Calculated properties

At the Boltzmann equation in PET-OMat, on a structure that the potential relaxed and DFT didn't level, Mg3Cr2Si3O12 in Ia-3d (temperature: 600) shows an avg. phonon linewidth/frequency (600 K, BTE, ML potential) of 12.13 %. At the r²SCAN level, rhombohedral Al2B8Mg3O in R-3m, No. 166 (spin-orbit: if heavy) shows an electrical resistivity of a square nanowire 8 nm wide at 300 K (r2SCAN, with any SOC correction) of 9.8 μΩ cm. At the HSE level, triclinic CaHf2HgO12Sr2TiZr in P1, No. 1 (temperature: 300) shows a HSE06 lattice thermal conductivity along the most conductive direction at 300 K of 1.69 W/(m K), a directionally averaged lattice thermal conductivity κL of the isotopically pure crystal at 300 K from the HSE06 phonon BTE of 1.51 W/(m K), a Γ_4ph/Γ_total of heat-carrying modes (300 K, BTE, HSE06) of 16.1 %, a phonon mean free path at which the normalized cumulative κL reaches 0.5 (BTE with HSE06, T = 300 K) of 5.6 nm, a κL along a at 300 K (HSE06, BTE) of 1.40 W/(m K) and a HSE06-BTE κl ∥ b at 300 K of 1.44 W/(m K). At the HSE level, CdZnInSbTe2 in Pmn21 shows a theoretical Eg (direct) of 1.07 eV. At the r²SCAN with the gap of HSE06, with independent particles level, tetragonal scheelite bismuth vanadate shows a 248 nm k value of the film of 1.03 and an index of refraction of the film at 248 nm of 2.94. At the HSE06 with independent particles level, ScNbO4 in I-4m2 (wavelength: 193) shows an optical absorption coefficient at 193 nm (HSE06 bands) of 67.47 per μm, an independent-particle optical dielectric constant from the HSE06 band structure of 4.16 and an Abbe number νd calculated with HSE06 bands of 25.2. At the Boltzmann equation in PET-MAD, on a structure that the potential relaxed and DFT didn't level, orthorhombic AgP3Si2 in Imm2, No. 44 (temperature: 300) shows a mean LTC at 300 K (phonon Boltzmann equation, machine-learned force field) of 9.63 W/(m K), a maximum directional lattice thermal conductivity κ_lat at T = 300 K (BTE with MLIP force constants) of 10.18 W/(m K), a smallest eigenvalue of κ_lat (ML potential, phonon BTE, T = 300 K) of 9.24 W/(m K), a max-to-min anisotropy ratio of the phonon thermal conductivity at 300 K from BTE calculations with a machine-learned force field of 1.10, a mean lattice contribution to the thermal conductivity at 300 K with all elements monoisotopic (Boltzmann equation, machine-learnt potential) of 9.71 W/(m K) and an avg. phonon linewidth/frequency (300 K, BTE, ML potential) of 1.39 %. At the Boltzmann equation in PET-MAD, on a structure that the potential relaxed and DFT didn't level, tetragonal Ba3O7Sn2 in I4/mmm, No. 139 (temperature: 300) shows a mean LTC at 300 K (phonon Boltzmann equation, machine-learned force field) of 5.48 W/(m K), a maximum directional lattice thermal conductivity κ_lat at T = 300 K (BTE with MLIP force constants) of 6.47 W/(m K), a smallest eigenvalue of κ_lat (ML potential, phonon BTE, T = 300 K) of 3.50 W/(m K), a max-to-min anisotropy ratio of the phonon thermal conductivity at 300 K from BTE calculations with a machine-learned force field of 1.85, a mean lattice contribution to the thermal conductivity at 300 K with all elements monoisotopic (Boltzmann equation, machine-learnt potential) of 5.51 W/(m K) and an avg. phonon linewidth/frequency (300 K, BTE, ML potential) of 2.25 %. At the r²SCAN+rVV10 level, orthorhombic Ge3N4Na in Pbca, No. 61 shows a shear modulus μ of 81 GPa and a modulus of elasticity of 204 GPa. At the r²SCAN+rVV10 level, monoclinic Cr2H3NaO10Zn2 in C2/m, No. 12 shows a magnetization M of 0.00 μ_B/atom. At the HSE level, tetragonal Be4Te5Zn in I-4m2, No. 119 shows a mean atomic volume of 23.6 A^3/atom. At the r²SCAN level, CaPt2O4 in P42/mmc shows a mean atomic volume of 13.2 A^3/atom. At the HSE level, Be2Si2C3 in I-4m2 shows a formation energy of -0.11 eV/atom. According to r²SCAN, CuBe2BS4 in P-42m has a formation energy of -0.77 eV/atom. At the HSE level, tetragonal HgS4Tl2 in I-42m, No. 121 shows a theoretical energy gap of 1.05 eV. At the r²SCAN+DMFT at 600 K with a fixed double counting level, tetragonal FeGe7Mn8N16 in I-4, No. 82 (double counting: fixed, bands: r2scan, kelvin: 600) shows a resistivity change with the assumed scattering rate scaled by 0.1 of 28 %, a S²σ (paramagnetic, DMFT, T = 600 K) of 0.0 μW/(cm K²) and a paramagnetic DMFT electronic thermal conductivity at 600 K of 0.4 W/(m K).